Simulation summary

amorphous SiO2 with 4.1 OH per nm², reaction O-H* + O-Co(iPr-amd)* → (O)2Co* + HiPr-amd (later ligand exchange; following O-H* + Co(iPr-amd)2 → O-Co(iPr-amd)* + HiPr-amd; the grafted Co is bonded to one O of the surface; iPr-amd = N,N'-diisopropylacetamidinato), 1.45 nm² cell by rev-vdW-DF2//r2SCAN+rVV10 (remark: not checked against measurements; its electronic state is in doubt; one patch of a glass that a learned potential made; the initial surface has a lower form; the reference surface isn't in its lowest form) → overall reaction energy to separated products, best site found 1.26 eV
diamond-cubic Ge [Fd-3m], C on Ge's site next to C on Ge's site, net spin 1 μB at charge -1 and 0 μB at charge -2 by DD-r2SCAN (remark: the spin is unsure; the pair isn't bound at some charges) → charge-state transition level (−/2−) referenced to the VBM 0.63 eV, charge-state transition level (−/2−) under the CBM 0.08 eV
Ga-Zn-O in the amorphous phase (Ga:Zn at. ratio 2:1), Ga atom (neighbours O at 1.83, 1.84 and 1.87 Å; nearest metal Ga at 2.71 Å; 1.72 Å from the defect) with the most spin in its sphere at an O vacancy (charge +1; the missing O was bonded to 2 Ga and 1 Zn; nearest metals Ga at 1.7 Å, Ga at 1.7 Å, Zn at 2.1 Å, Zn at 3.6 Å and Zn at 3.8 Å) by r²SCAN (remark: a learned potential made the glass; this form is never the stable one in HSE06) → s-projected atomic spin population (PAW sphere) 0.063 electrons, atomic p spin population (PAW sphere) 0.088 electrons, d spin density integrated over the atom's PAW sphere 0.007 electrons
amorphous HfO2 with 6.7 OH per nm², then with OH replaced by F at 6.7 per nm², recoil ejection of HfF from the surface, outward-normal kick to the whole HfF group, 2 Hf-O and 3 Hf-F bonds to the surface, Hf 1.90 Å below the highest atom, 1.19 nm² cell, 0 K by r2SCAN molecular dynamics (remark: not checked against measurements; a learned potential made the glass) → estimated outward kinetic energy of the ejected HfF3O after a recoil of 16.91 eV 0.30 eV, estimated outward kinetic energy of the ejected HfF3O after a recoil of 21.97 eV 3.62 eV, estimated outward kinetic energy of the ejected HfF3O after a recoil of 28.35 eV 7.60 eV
H2(a) → 2 H(a) step on a NiAl(100) slab with Al termination by optB88-vdW//rev-vdW-DF2 (remark: not checked against measurements) → reaction energy for separately adsorbed reactants and products -1.07 eV
gas-phase dissociative electron attachment e⁻ + MoO2H(iPr-amd) → MoO2H + iPr-amd⁻, iPr-amd: N,N'-diisopropylacetamidinato by PBE0-D3(BJ)//ωB97X-D3(BJ) (remark: not checked against measurements) → thermochemical threshold at 0 K 2.82 eV
the gas-phase dissociative electron attachment e⁻ + SiCl3(hmds) → SiCl2(hmds)⁻ + Cl, hmds: bis(trimethylsilyl)amido by B2GP-PLYP-D3(BJ)//ωB97X-D3(BJ) (remark: not checked against measurements) → thermochemical threshold at 0 K 2.33 eV
reaction of [Si(C3H2O4)(OH)4]²⁻ with C3H4O4 in water to give [Si(C3H2O4)2(OH)2]²⁻ plus 2 H2O, ligand, in any protonation state: malonate by PBE0-D3(BJ)/SMD//B3LYP-D4 with 12 explicit outer waters (remark: not checked against measurements, and ωB97M-V/SMD's mean absolute error on binding constants is 2.5 log units; a species often fell apart among outer waters) → log_10 K (25 °C) 6.6